DFT results

crystal; space group; theory; remark; net magnetic moment μ [μB per atom]
YbLuMgSi2; Cmmm; r²SCAN; the magnetic order is undecided; 0.0
AlHSe; P-6m2; r²SCAN+rVV10; -; 0.0
Mo2O6Ta; Pc; r²SCAN+U; -; 0.0
C2CsKN2S2; P1; r²SCAN; -; 0.0
BiMnRh; F-43m; r²SCAN; -; 0.0
HgSe; Pnma; optB86b-vdW; -; 0.0
MgSiF6; P21/c; r²SCAN; -; 0.0
FeGaU; P-62m; r²SCAN; -; 0.2